First-principles data

P at the Σ5 (001) twist grain boundary in fcc Ir, replacing the least crowded iridium atom, one solute atom for every 0.74 nm²
functional: DFT-r2SCAN
remark: this method missed its lab check
solute binding energy relative to a substitutional site in bulk Ir, negative if bound: -0.79 eV